DFT results

We ran LDA on Mg5ZnO6 (Cmmm, no. 65) (-1% equibiaxial strain in (001)) and found that its cell volume per atom is 9.2 Å³ per atom.
We ran PBE+D3(BJ) on Ga2AlB3P6 (P3m1, no. 156) and found that its formation energy from the elements is 0.10 eV/atom.
We ran PBE on SnSi3O8 (C2/m, no. 12) (lattice fixed to that of GeSi3O8) and found that its m_e* is 0.41 mₑ.
When VO2(R) (pressurized to 3 GPa) is calculated with r2SCAN, the near-Fermi-level density of states (DOS, window half-width ≈ 0.2 eV) is 0.449 states/eV per atom, the spin polarization near the Fermi level is 100 % and the largest local spin magnetic moment μ_spin is 1.099 μB.